First-principles data

wurtzite gallium mononitride, Cu substituting for Ga (Cu_Ga), charge -1, spin 1/2, about Cs symmetry, nucleus: Ga with 4 N at 1.90 to 1.96 Å, 3.17 Å from the atom with the most spin, mean of 2 alike by hybrid DFT (HSE06) → quadrupole coupling eQVzz/h of ⁶⁹Ga -15.2 MHz, field-gradient asymmetry η 0.15, net spin on the atom (in its Voronoi cell) -0.001 electrons